Within optB86b-vdW, the (010) Sc₂HfNiCu₂Al₃ surface in Amm2, No. 38 (17.9 Å slab) is found to have an E_vac − E_F of 3.7 eV.

the (111) Mn₃Pt surface in Pm3̄m, No. 221 (6.2 Å slab) was studied in r2SCAN (remark: doubtful), where its E_vac − E_F equals 4.7 eV.

Within r²SCAN+D3(BJ)-ATM, the (10-11) surface of TiAl in R-3m (10.0 Å film) is found to have an E_vac − E_F of 4.2 eV.

Within PBEsol, the (111) surface of Ti3Te in Pm-3m (11.8 Å film) is found to have an E_vac − E_F of 3.9 eV.

The (010) surface of La2Cu2O5 in Pbam (5.2 Å film) was studied in r2SCAN (remark: doubtful), where its E_vac − E_F equals 4.1 eV.

The (10-10) surface of Zr3Rh2PdAl3 in P-62m (12.3 Å film) was studied in r2SCAN, where its E_vac − E_F equals 3.9 eV.

Within HSE06, the (001) Ti₅WRu₆ surface in Immm, No. 71 (12.9 Å slab) is found to have an E_vac − E_F of 4.7 eV.

Within SCAN+rVV10, the (110) W₃Cr surface in Fm3̄m, No. 225 (8.7 Å slab) is found to have an E_vac − E_F of 5.0 eV.

Within r2SCAN, the (001) NaCl-type ThN surface (15.4 Å slab) is found to have an E_vac − E_F of 2.3 eV. When ThN (Fm-3m) is measured, the work function is 3.1 eV.

the (100) Nb₃Ru₄Cu surface in I4/mmm, No. 139 (8.8 Å slab) was studied in r²SCAN+rVV10+SOC, where its E_vac − E_F equals 4.7 eV.

Within HISS, the (110) ScSbSe surface in P4/nmm, No. 129 (13.4 Å slab) (remark: doubtful) is found to have an E_vac − E_F of 3.9 eV.

the (112̄0) CoCu₃Al₆ surface in P3m1, No. 156 (4.1 Å slab) was studied in PBEsol, where its E_vac − E_F equals 4.6 eV.